Calculated properties

Formula; Symmetry; Case; Functional; Remark; Result
CH2CH(ads) → CH2C(ads) + H(ads) on Al-terminated Al3Ta(110); -; -; r²SCAN+rVV10//rev-vdW-DF2; not checked against measurements; reaction energy with each species adsorbed separately 0.43 eV
In-substituted AlN in the rocksalt structure (In cation-site fraction 41.7%); -; stress-free, one quasi-random Al28In20N48 cell; GGA-PBEsol; the same calculation in r2SCAN+rVV10 missed its lab check; total energy relative to the wurtzite structure 488.7 meV per formula unit
reaction of the silicon oxynitride model cluster Si(OSiH3)2(NH2)-OSiH3 with aqueous F⁻ to break the Si–O bond; -; 3 further explicit waters, etchant at 1 mol/L, associative path; ωB97M-V/SMD//B3LYP-D4; "this method missed its lab check; the change with temperature is unreliable"; "activation free energy at 80 °C (largest rise from the reactants or any earlier minimum) 84.0 kJ/mol; log10 of the reaction rate per bond in 1/s from the Eyring equation at 80 °C with 1 M etchant 0.4"
the gas-phase reaction Mo(NMe2)4 + HF → MoF(NMe2)3 + HNMe2; -; -; CCSD(T)//ωB97M-V; "not checked against measurements; the saddle lies below the separated products; the reactants first form a complex; a lower saddle may have been missed; the barrier from the reactants' complex may be much higher"; enthalpy of activation at 298 K (one step, relative to separated reactants) -39.7 kJ/mol
one Cd atom on free-standing graphene with a six-atom hole (one ring) whose 6 rim atoms are replaced by N; -; where it lands; r²SCAN+rVV10; -; "Bader charge of Cd 1.27 e; distance of closest approach between Cd and N atoms 2.32 Å"
antipolar orthorhombic (Pbca) HfO2 with N on 3.12% of the anion sites and compensating vacancies on 1.56% of the O sites; -; stress-free, Hf32O61N2 cell; r²SCAN+rVV10; not checked against measurements; energy referenced to the polar Pca21 structure -16.1 meV per formula unit
amorphous Ga-Zn oxide (Ga:Zn = 1:5); -; "O atom (bonded to 1 Ga and 2 Zn; 2.51 Å from the defect) at interstitial H (charge -1; as H on metal; nearest metals Zn at 1.6 Å, Zn at 1.8 Å, Zn at 2.6 Å, Ga at 2.9 Å and Zn at 3.2 Å)"; LAK on r²SCAN geometries; "such values missed their lab check; a learned potential made the glass; usually not the lowest form at this charge"; ¹⁷O quadrupolar coupling constant C_Q 4.14 MHz
ordered Hf0.5Zr0.5O2; Pc; Ti-on-Hf substitution, polar orthorhombic phase, Hf and Zr in alternate (001) planes, charge -1, spin 1/2, about C1 symmetry; HSE; -; "summed spin population Σρ(Hf) 0.00 electrons; summed spin population Σρ(O) 0.07 electrons; summed spin population Σρ(Ti) 0.91 electrons; summed spin population Σρ(Zr) 0.02 electrons"
Ca/1H-MoSe2 monolayer with one upper-face Se monovacancy (one Ca atom, no substrate); -; where it lands from above; r²SCAN+rVV10; this method missed its lab check; signed height from the midplane of the layer, positive above 2.50 Å
a-InGaZnO4 with OH coverage of 6.9 nm⁻²; -; "surface Ga atom (bonded to 4 O, and to N of the adsorbate; 0.6 Å below the adsorbate-free surface's top heavy atom) beside intact adsorbed Ta(NMe2)5, coverage 0.86 per nm²"; HSE06 ΔSCF on r²SCAN+rVV10 geometries; "its lab check passed, but had no case like this; one small patch, and a learned potential made the glass; the surface is metastable, as it has a lower form; its calibration, in a metal, may not carry over; at best metastable, as a reacted form is lower"; Ga 2p3/2 BE (vs. E_vac of the adsorbate-free surface, one-point calibration to experiment) 1122.01 eV
amorphous 3:1:1 indium-gallium-zinc oxide; -; "O atom (of a hydroxyl; neighbours In at 2.12 Å (which has 7 O), In at 2.18 Å (6 O); H at 0.992 Å; 0.99 Å from the defect) at interstitial H (charge +1; as a hydroxyl; nearest metals In at 2.4 Å, In at 2.8 Å, Zn at 2.8 Å, In at 2.8 Å and In at 2.9 Å), 1 eV broadening, energy scale calibrated to ZnO's measured peak"; r²SCAN with half a core hole; "such values missed their lab check; a learned potential made the glass"; "X-ray absorption onset E_onset at the O K edge (0.25 Mb criterion) 532.70 eV; spectral centroid Ec of the oxygen K-edge absorption in the range 528 to 548 eV 540.02 eV; energy of the 1st of 4 peaks in the oxygen K-edge X-ray absorption spectrum 534.5 eV; position of the 2nd of 4 oxygen K-edge absorption peaks 536.3 eV; oxygen K-edge NEXAFS peak position (3rd peak out of 4) 539.4 eV; X-ray absorption peak energy Ep (O K edge, 4th of 4 peaks) 541.5 eV"
diamond cubic Si; -; H interstitial adjacent to a C interstitial, charge 0, spin 1/2, about C1 symmetry, nucleus: Si with 4 Si at 2.37 to 2.44 Å, 3.34 Å from the atom with the most spin; HSE; the isotropic part lacks core polarization; "Fermi-contact hyperfine coupling a for silicon-29 -61.6 MHz; ²⁹Si anisotropic HFCC A_aniso (A∥ = A_iso + 2A_aniso) 2.63 MHz"